Calculated properties

rhombohedral TiScAs₂ [R3̄m, No. 166] by r²SCAN -> unscreened plasma energy of free electrons 3.76 eV, least unscreened plasma energy over polarisations 3.57 eV, lowest plasmon 8.44 eV, sunlight absorbed by an opaque piece 54 %, daylight through a 10 nm film 32 %, width of hyperbolic range 0.00 eV
hexagonal VTa₂B₆ [P6/mmm, No. 191] by r²SCAN -> unscreened plasma energy of free electrons 6.32 eV, least unscreened plasma energy over polarisations 6.17 eV, lowest plasmon 23.96 eV, plasmonic quality −ε1/ε2 at 633 nm 0.49, sunlight absorbed by an opaque piece 32 %, daylight through a 10 nm film 27 %
tetragonal InCu₄Pd₁₅ [P4/mmm, No. 123] by r²SCAN -> unscreened plasma energy of free electrons 4.76 eV, least unscreened plasma energy over polarisations 4.32 eV, plasmonic quality −ε1/ε2 at 633 nm 0.66, sunlight absorbed by an opaque piece 28 %, daylight through a 10 nm film 25 %, width of hyperbolic range 0.00 eV
hexagonal RhNi₆Fe [P6̄m2, No. 187] by r²SCAN -> unscreened plasma energy of free electrons 5.33 eV, least unscreened plasma energy over polarisations 5.18 eV, plasmonic quality −ε1/ε2 at 633 nm 0.37, sunlight absorbed by an opaque piece 30 %, daylight through a 10 nm film 14 %, width of hyperbolic range 0.00 eV
tetragonal GaAg₄Mg₅ [P4/mmm, No. 123] by r²SCAN -> unscreened plasma energy of free electrons 7.52 eV, least unscreened plasma energy over polarisations 7.14 eV, lowest plasmon 9.06 eV, plasmonic quality −ε1/ε2 at 633 nm 1.1, sunlight absorbed by an opaque piece 17 %, daylight through a 10 nm film 22 %
hexagonal Ir₃PuB₂ [P6/mmm, No. 191] by r²SCAN -> unscreened plasma energy of free electrons 3.43 eV, least unscreened plasma energy over polarisations 3.35 eV, lowest plasmon 15.91 eV, sunlight absorbed by an opaque piece 49 %, daylight through a 10 nm film 27 %, width of hyperbolic range 0.00 eV
ZrNb2Ru3 [Cmmm] by r²SCAN -> unscreened plasma energy of free electrons 4.96 eV, least unscreened plasma energy over polarisations 3.78 eV, lowest plasmon 11.36 eV, sunlight absorbed by an opaque piece 40 %, daylight through a 10 nm film 15 %, width of hyperbolic range 0.00 eV
Ca2Pt2Ga3Sn [Cm] by r²SCAN -> unscreened plasma energy of free electrons 4.61 eV, least unscreened plasma energy over polarisations 3.94 eV, lowest plasmon 13.33 eV, plasmonic quality −ε1/ε2 at 633 nm 0.09, sunlight absorbed by an opaque piece 41 %, daylight through a 10 nm film 29 %
rhombohedral ZrCaSb₂ [R3̄m, No. 166] by r2SCAN+rVV10 -> unscreened plasma energy of free electrons 2.64 eV, least unscreened plasma energy over polarisations 2.17 eV, lowest plasmon 15.19 eV, sunlight absorbed by an opaque piece 57 %, daylight through a 10 nm film 50 %, width of hyperbolic range 0.00 eV
monoclinic Al₆ZnAg₅ [C2/m, No. 12] by r²SCAN -> unscreened plasma energy of free electrons 7.31 eV, least unscreened plasma energy over polarisations 6.26 eV, lowest plasmon 13.10 eV, plasmonic quality −ε1/ε2 at 633 nm 0.94, sunlight absorbed by an opaque piece 21 %, daylight through a 10 nm film 20 %
hexagonal PbAgDy [P6₃mc, No. 186] by r²SCAN -> unscreened plasma energy of free electrons 1.91 eV, least unscreened plasma energy over polarisations 1.36 eV, lowest plasmon 12.75 eV, sunlight absorbed by an opaque piece 48 %, daylight through a 10 nm film 18 %, width of hyperbolic range 0.00 eV
trigonal SnPdBiO₆ [P3̄1c, No. 163] by r²SCAN -> unscreened plasma energy of free electrons 1.93 eV, least unscreened plasma energy over polarisations 1.83 eV, lowest plasmon 0.74 eV, width of clear window above plasmon 0.00 eV, sunlight absorbed by an opaque piece 74 %, daylight through a 10 nm film 57 %
shandite-type Tl₂Pd₃S₂ by r²SCAN -> unscreened plasma energy of free electrons 2.89 eV, least unscreened plasma energy over polarisations 2.74 eV, plasmonic quality −ε1/ε2 at 633 nm 0.14, sunlight absorbed by an opaque piece 50 %, daylight through a 10 nm film 47 %, mean interband ε2 from 800 to 2500 nm 25
orthorhombic RuTiSb [Pnma, No. 62] by r²SCAN -> unscreened plasma energy of free electrons 2.68 eV, least unscreened plasma energy over polarisations 2.51 eV, lowest plasmon 19.59 eV, sunlight absorbed by an opaque piece 47 %, daylight through a 10 nm film 18 %, width of hyperbolic range 0.00 eV
orthorhombic GaRu₂Sc₂ [Immm, No. 71] by r²SCAN -> unscreened plasma energy of free electrons 3.94 eV, least unscreened plasma energy over polarisations 3.31 eV, lowest plasmon 13.43 eV, sunlight absorbed by an opaque piece 42 %, daylight through a 10 nm film 22 %, width of hyperbolic range 0.00 eV
trigonal Y₃Sb₂As [P3̄m1, No. 164] by r2SCAN+rVV10 -> unscreened plasma energy of free electrons 2.26 eV, lowest plasmon 15.47 eV, sunlight absorbed by an opaque piece 61 %, daylight through a 10 nm film 35 %, width of hyperbolic range 0.00 eV, mean interband ε2 from 800 to 2500 nm 8.3
trigonal Sn₂Ti₃ScN₂ [P3m1, No. 156] by r²SCAN -> unscreened plasma energy of free electrons 4.32 eV, least unscreened plasma energy over polarisations 2.08 eV, lowest plasmon 15.11 eV, sunlight absorbed by an opaque piece 43 %, daylight through a 10 nm film 26 %, width of hyperbolic range 0.00 eV
tetragonal V₂H [I4₁/amd, No. 141] by r²SCAN -> unscreened plasma energy of free electrons 5.19 eV, least unscreened plasma energy over polarisations 4.51 eV, lowest plasmon 8.73 eV, sunlight absorbed by an opaque piece 40 %, daylight through a 10 nm film 17 %, width of hyperbolic range 0.00 eV
Ti2Pd2Cu3 [C2/m] by r²SCAN -> unscreened plasma energy of free electrons 3.30 eV, least unscreened plasma energy over polarisations 2.03 eV, lowest plasmon 11.93 eV, sunlight absorbed by an opaque piece 47 %, daylight through a 10 nm film 21 %, width of hyperbolic range 0.00 eV
Sr3Mg2Al4 [C2/m] by r²SCAN -> unscreened plasma energy of free electrons 2.97 eV, least unscreened plasma energy over polarisations 2.26 eV, lowest plasmon 11.05 eV, plasmonic quality −ε1/ε2 at 633 nm 0.14, sunlight absorbed by an opaque piece 43 %, daylight through a 10 nm film 28 %
La3GeTe2 [Immm] by r2SCAN+rVV10 -> unscreened plasma energy of free electrons 3.33 eV, least unscreened plasma energy over polarisations 3.21 eV, lowest plasmon 0.92 eV, width of clear window above plasmon 0.02 eV, sunlight absorbed by an opaque piece 65 %, daylight through a 10 nm film 47 %
cubic GaCu₆Y₁₂ [Im3̄, No. 204] by r²SCAN -> unscreened plasma energy of free electrons 1.54 eV, lowest plasmon 6.84 eV, plasmonic quality −ε1/ε2 at 633 nm 0.14, sunlight absorbed by an opaque piece 43 %, daylight through a 10 nm film 30 %, mean interband ε2 from 800 to 2500 nm 42
hexagonal Zn₃Cu₂NiSc₃ [P6̄2m, No. 189] by r²SCAN -> unscreened plasma energy of free electrons 4.43 eV, least unscreened plasma energy over polarisations 3.84 eV, lowest plasmon 13.19 eV, plasmonic quality −ε1/ε2 at 633 nm 0.03, sunlight absorbed by an opaque piece 36 %, daylight through a 10 nm film 24 %
tetragonal Zn₆MoTi [P4/mmm, No. 123] by r²SCAN -> unscreened plasma energy of free electrons 3.92 eV, least unscreened plasma energy over polarisations 3.28 eV, lowest plasmon 15.00 eV, sunlight absorbed by an opaque piece 51 %, daylight through a 10 nm film 30 %, width of hyperbolic range 0.00 eV